## Ba₃Hf₂O₇ in I4/mmm, Hf self-interstitial
r2SCAN with HSE06 band edges results
no. of unpaired e⁻ (charge +4): 0.00
no. of unpaired e⁻ (charge +3): 1
no. of unpaired e⁻ (charge +2): 0.00

## ScRe₂(0001) in P6₃/mmc, terminated by half a layer of Re over Sc
r2SCAN meta-GGA results
surface formation energy: 2.7 J/m²

## bulk 2H-molybdenum disulfide, Co diffusing interstitially, q = +1, unpaired electrons: 2
CCSD(T) embedded in RPA+ results
remark: The program warned of gap_may_close; The program warned of embedding_open_shell_cut and gap_may_close; this method missed its lab check
ΔEm for migration in the (0 0 1) plane: 0.56 eV

## SrCuTeF in P4/nmm, I-on-Te substitution
r2SCAN with HSE06 band edges results
(1-/1+) level relative to the valence band maximum: 1.85 eV
(1-/1+) level's depth below the conduction band minimum: 0.69 eV

## Ca₄Ta₂O₉(102̄) in P2₁/c, terminated by Ca₂O over O, from the bulk band edges
r2SCAN meta-GGA results
IP: 5.2 eV

## ordered Cd₀.₇₅Zn₀.₂₅Se in P4̄3m, Se on the Cd site, under the most favorable growth conditions for the defect
r2SCAN+rVV10 with HSE06 band edges results
remark: further charges may be stable
formation energy (EF = Eg/2): 1.50 eV

## Sr₄Ca₃Sn₃N₂(021) in Cmmm, terminated by half a layer of Sn over Sr
r2SCAN meta-GGA results
perpendicular relaxation of the outermost tin atoms away from the slab's central plane: -0.28 Å

## LaMnSbO(101) in P4/nmm, terminated by La over MnO, from the bulk band edges
r2SCAN meta-GGA results
E_vac − E_CBM: 2.2 eV